First-principles data

alpha-cristobalite SiO2 (101) surface carrying 4.9 × 10¹⁴ single silanols/cm², band of the O-H stretch of weakly hydrogen-bonded OH bonded to Si (the higher in wavenumber of 2 such; 2 modes per cell) at the reacting site before the step O-H* + Si(nPr)(OMe)3 → O-Si(OMe)3* + C3H8, supercell cross-section 1.6 nm² / PBEsol / average interatomic distance in the bonds that stretch: 0.979 Å